With DFT (r2SCAN), we obtain for a Ga atom (bonded to 4 O; 3.67 Å from the defect) at an O vacancy holding two H (charge +2; as one H on metal and a hydroxyl; the missing O was bonded to 2 Ga and 1 Zn; nearest metals Zn at 1.7 Å, Ga at 1.8 Å, Ga at 3.1 Å, Ga at 3.3 Å and Ga at 3.3 Å) in amorphous Ga-Zn oxide (Ga:Zn = 2:1) (remark: such values missed their lab check; a learned potential made the glass; includes a lasting rearrangement of the glass) a ⁷¹Ga quadrupolar coupling constant C_Q of -15.6 MHz and an asymmetry parameter η of the electric field gradient tensor of 0.79.